With HSE03, we obtain for FeIn2S4 in No. 227 (AFM stacking of FM (001) layers) a magnetization M of 0.00 μ_B/atom.